Computed values

| Formula | Space group | Case | Method | VBM depth below vacuum [eV] |
|---|---|---|---|---|
| orthorhombic SrSi2O5 (110) surface | Cmce, No. 64 | a half-occupied layer of Si2O4 termination above SrSiO3, SrSiO3 and Si2O4, from the bulk band edges | DFT-r2SCAN | 6.91 |
| trigonal Sr2CaO3 (21-32) surface | P-3m1, No. 164 | Sr2CaO3 termination above Sr2CaO3, from the bulk band edges | DFT-HSE06 | 4.67 |
| CrBr3 | R-3 | (0001) surface, ending in 3 Br over 2 Cr, from the bulk band edges | DFT-HSE06 | 7.51 |
| cubic perovskite CsHgF3 (210) surface | - | a half-occupied layer of CsF termination above HgF2, from the bulk band edges | DFT-r2SCAN | 5.61 |
| hexagonal SrNiO3 (10-10) surface | P6_3/mmc, No. 194 | Sr termination above O, from the bulk band edges | r2SCAN+U | 4.67 |
| Cu2SiTe3 | Cc | (021) surface, ending in half a plane of Te over Cu, Te and Si, from the bulk band edges | r2SCAN+rVV10 | 4.47 |
| YPtSb | F-43m | (100) surface, ending in YSb over Pt, from the bulk band edges | DFT-HSE06 | 3.32 |
| CsGdS2 | R-3m | (10-11) surface, ending in half a plane of Cs over S, from the bulk band edges | DFT-HSE06 | 4.61 |